First-principles data

[r2SCAN+rVV10] unsupported w-AlN(0001) film (P6_3mc, 6 cation layers), 2×2 cell, with 1 × (OH⁻ added on the positive face and H⁺ added on the negative face) per 33 Å² cell (remark: not checked against measurements; it may have no barrier to the lower form; only metastable): ratio of mid-film to bulk polar displacement along the bulk polar direction = 59 %, in-plane polar displacement of cations relative to anions at the film centre (magnitude) = 0.001 Å, u_cation − u_anion at the slab center, projected on the normal pointing to the positive face = 0.347 Å